| formula | symmetry | system | theory | remark | formation energy [eV per atom] |
|---|---|---|---|---|---|
| ordered NaTa0.75Nb0.25O3 | Im-3m | - | r2SCAN | - | -2.83 |
| VPd2Au | Fmmm | - | PET-OMat-S (machine-learned potential) | - | -0.22 |
| ordered In0.875Al0.125As | F-43m | - | PET-MAD-S 1.6+D3(BJ) (machine-learned potential) | - | -0.39 |
| Sc3HfZn4 | P4/mmm | - | HSE06 | - | -0.34 |
| ordered AlSb0.5As0.5 | P-4m2 | superlattice with a 4 + 4 repeat | PBEsol | - | -0.25 |
| TaCuGe2 | P4/mmm | - | MS1 | - | 0.03 |
| Si3Ge3N8 | R-3m | - | r²SCAN+rVV10 | - | -0.70 |
| VPd6In | P4/mmm | - | HSE06 | doubtful: it includes the strain energy of another functional's geometry | -0.54 |
| Sc3Pd2Mg | P4/mmm | - | LDA | doubtful: it includes the strain energy of another functional's geometry | -0.61 |
| HfNb3Mo2N6 | P3m1 | - | HSE06 | - | -0.90 |
| ScSb3SeTe5 | R3m | - | r²SCAN+D3(BJ) | - | -0.50 |
| InGa3TiSb5 | R3m | - | PBEsol | - | 0.01 |